First-principles data

At the rVV10 level, CoPtSe4 (space group P2/m) (+3% uniaxial strain along [010]) (remark: without LO-TO splitting) shows a top zone-centre optical mode of 252 cm^-1.
At the DFT-PBEsol level, AlNiCu (space group P4mm) (remark: without LO-TO splitting) shows a top zone-centre optical mode of 334 cm^-1.
At the DFT-r2SCAN level, GeSiS₂Se₂ (space group C2) (remark: without LO-TO splitting) shows a top zone-centre optical mode of 517 cm^-1.
At the DFT-r2SCAN level, NbCr₃ (space group Immm) (remark: without LO-TO splitting) shows a top zone-centre optical mode of 334 cm^-1.
At the PET-OMat-S+D3(BJ) (machine-learned potential) level, IO₂F (iodyl fluoride) (space group Cc) (+1% equibiaxial strain in (010)) (remark: without LO-TO splitting) shows a top zone-centre optical mode of 853 cm^-1.
According to DFT-HSE06, Co₂Al₂Si (space group P3̄m1) (-2% [0001] uniaxial strain) (remark: without LO-TO splitting) has a top zone-centre optical mode of 416 cm^-1.
At the DFT-PBEsol level, RbNaMgO₂ (space group C2/c) (+1.5% equibiaxial strain in (001)) (remark: without LO-TO splitting) shows a top zone-centre optical mode of 540 cm^-1.
According to DFT-PBEsol, Ba4N2ClI (space group R-3m) (remark: without LO-TO splitting) has a top zone-centre optical mode of 397 cm^-1.
At the PET-OMat-S (machine-learned potential) level, Sc₂Zn (space group Cmcm) (remark: without LO-TO splitting) shows a top zone-centre optical mode of 261 cm^-1.
At the HSE03 level, BaLaZn₂Ge₂ (space group P3̄m1) (remark: without LO-TO splitting) shows a top zone-centre optical mode of 221 cm^-1.
According to DFT-r2SCAN, TiGeO4 (space group I41/a) (remark: without LO-TO splitting) has a top zone-centre optical mode of 811 cm^-1.
According to DFT-HSE06, HfNiP (space group P6̄m2) (+1.2% equibiaxial strain in (0001)) (remark: without LO-TO splitting) has a top zone-centre optical mode of 412 cm^-1.